Calculated properties

* oxygen vacancy near the Al2SiO5/GaN(0001) interface, 3.0 Å into the amorphous Al2SiO5 from interface 1, the Ga face, (0001), of GaN against Al2SiO5, total charge 0, reaction: the O vacancy + H2 → 2 H on its cations: DFT-r2SCAN (remark: one path at one site in one model; may include a change elsewhere in the stack; only H's modes are counted; not checked against measurements) zero-point correction to the forward barrier (with hydrogen) -0.010 eV, zero-point correction to the forward barrier (with deuterium) -0.007 eV, zero-point correction to the reverse barrier (with hydrogen) -0.059 eV, zero-point correction to the reverse barrier (with deuterium) -0.042 eV, zero-point correction to the reaction energy (with hydrogen) 0.049 eV, zero-point correction to the reaction energy (with deuterium) 0.035 eV